Calculated properties

When MnCuCo4Sn2 (space group #123) (under biaxial strain of -0.75% in the (001) plane) is calculated with r²SCAN (remark: doubtful: it relaxed to a cell whose proportions differ from the given one's by over 8%), the net magnetization is 0.98 μB per atom.

We ran PBEsol on Nb3Co3Ge2Si (space group #189) (fixed Nb3Ru3Ge2Si cell) and found that its net magnetization is 0.20 μB per atom.

When Ir3Co4 (space group #160) (under uniaxial strain of +1% in the [1-100] direction) is calculated with r²SCAN, the net magnetization is 1.17 μB per atom.

We ran PBEsol on MnNi5Pd2 (space group I4/mmm) (on the lattice of MnNi5Cu2) and found that its net magnetization is 0.64 μB per atom.

We ran r²SCAN on ScNbMnFe (space group #131) (+4.5% (001) biaxial strain, out-of-plane dimension fixed) and found that its net magnetization is 0.95 μB per atom.

We ran r²SCAN on Ba3NiO4 (space group #167) and found that its net magnetization is 0.25 μB per atom.

We ran PBEsol on Ta3Co2Mo4 (space group #164) (fixed Ta3W2Mo4 cell) and found that its net magnetization is 0.40 μB per atom.

When TaMn2Ga (space group #123) (under biaxial strain of +1.2% in the (001) plane) is calculated with PBEsol+SOC, the net magnetization is 0.51 μB per atom.

When Mn3Rh (space group #115) (sheared by +5.4% between the [001] and [110] axes) is calculated with PBEsol, the net magnetization is 0.00 μB per atom.

When LaMnAl6 (space group #123) (fixed SrMnAl6 cell) is calculated with HSE06, the net magnetization is 0.38 μB per atom.

We ran PBEsol on Pd3Co2 (space group Cmmm) and found that its net magnetization is 0.96 μB per atom.

We ran r²SCAN+rVV10 on Al2CuInO5 (space group #156) and found that its net magnetization is 0.01 μB per atom.